reaction C2* → 2 C* on N-terminated ε-TaN(10-11) | harmonic transition-state theory on rev-vdW-DF2 (remark: this method missed its lab check on barriers; a much lower path may exist) | 200 °C forward rate constant, log10(k/s⁻¹): -22.6 | 300 °C forward rate constant, log10(k/s⁻¹): -16.4 | 400 °C forward rate constant, log10(k/s⁻¹): -12.1 | log10 of the reverse rate constant in s⁻¹ at 300 °C, per site at unit coverages: -7.0
CH2N(ad) → HCN(ad) + H(ad) on β-Mo2N(001) (Mo/N-terminated) | harmonic transition-state theory on optB88-vdW//rev-vdW-DF2 (remark: the same calculation in rev-vdW-DF2 missed its lab check on barriers) | 200 °C forward rate constant, log10(k/s⁻¹): 9.3 | 300 °C forward rate constant, log10(k/s⁻¹): 10.0 | 400 °C forward rate constant, log10(k/s⁻¹): 10.5 | log10 of the reverse rate constant in s⁻¹ at 300 °C, per site at unit coverages: 8.7
reaction Rh(acac)(cod)* → Rh(CH3C(O)CHC(CH2)O)(cod)* + H* on Rh(111) precovered with 0.6 acac per nm², 1.57 nm² cell, acac: acetylacetonate, cod: 1,5-cyclooctadiene | harmonic transition-state theory on rev-vdW-DF2 (remark: this method missed its lab check on clean surfaces' barriers; may be too fast, as any rise to the separated fragments isn't counted) | 200 °C forward rate constant, log10(k/s⁻¹): 9.4 | 300 °C forward rate constant, log10(k/s⁻¹): 10.1 | 400 °C forward rate constant, log10(k/s⁻¹): 10.5
the reaction CH3CHI* → CH3CH* + I* on Cu(111) | harmonic transition-state theory on optB88-vdW//rev-vdW-DF2 (remark: the same calculation in rev-vdW-DF2 missed its lab check on barriers) | 200 °C forward rate constant, log10(k/s⁻¹): 11.8 | 300 °C forward rate constant, log10(k/s⁻¹): 12.0 | 400 °C forward rate constant, log10(k/s⁻¹): 12.2 | log10 of the reverse rate constant in s⁻¹ at 300 °C, per site at unit coverages: 5.7
SiCl2OCH(CH2N(CH3)2)(CH3)_ad → SiClOCH(CH2N(CH3)2)(CH3)_ad + Cl_ad on NiSi2(111) (Si termination) | harmonic transition-state theory on r2SCAN+rVV10//rev-vdW-DF2 (remark: the same calculation in rev-vdW-DF2 missed its lab check on barriers) | 200 °C forward rate constant, log10(k/s⁻¹): 1.9 | 300 °C forward rate constant, log10(k/s⁻¹): 3.9 | 400 °C forward rate constant, log10(k/s⁻¹): 5.3 | log10 of the reverse rate constant in s⁻¹ at 300 °C, per site at unit coverages: 5.9
elementary step BHOH* + * → BOH* + H* on W(110) | harmonic transition-state theory on optB88-vdW//rev-vdW-DF2 (remark: the same calculation in rev-vdW-DF2 missed its lab check on barriers) | 200 °C forward rate constant, log10(k/s⁻¹): 11.8 | 300 °C forward rate constant, log10(k/s⁻¹): 12.1 | 400 °C forward rate constant, log10(k/s⁻¹): 12.3 | log10 of the reverse rate constant in s⁻¹ at 300 °C, per site at unit coverages: 9.6
the reaction Ru(CH2CHCHCH2)(PhEt)* → Ru(CH2CHCHCH2)* + PhEt* on Ru(0001) precovered with 0.6 PhEt per nm², 1.59 nm² cell, PhEt: ethylbenzene | harmonic transition-state theory on rev-vdW-DF2 (remark: this method missed its lab check on clean surfaces' barriers; may be too fast, as any rise to the separated fragments isn't counted) | 200 °C forward rate constant, log10(k/s⁻¹): 11.3 | 300 °C forward rate constant, log10(k/s⁻¹): 11.7 | 400 °C forward rate constant, log10(k/s⁻¹): 11.9 | log10 of the probability of reaction per impinging gas molecule at 300 °C, provided the layer does not block it: 0.0
CCHCH(O)CCC* fragmentation step giving CCCCHO* + CHC* on an Mo(110) slab | harmonic transition-state theory on rev-vdW-DF2 (remark: this method missed its lab check on barriers) | 200 °C forward rate constant, log10(k/s⁻¹): 9.2 | 300 °C forward rate constant, log10(k/s⁻¹): 9.9 | 400 °C forward rate constant, log10(k/s⁻¹): 10.4 | log10 of the reverse rate constant in s⁻¹ at 300 °C, per site at unit coverages: 0.4